* Ba2Nb4O7 in I4/mmm: r2SCAN+rVV10 formation energy -2.75 eV per atom
* (0001) O3-CoLiO2 surface, without spin polarization: r2SCAN surface energy 1.24 J/m²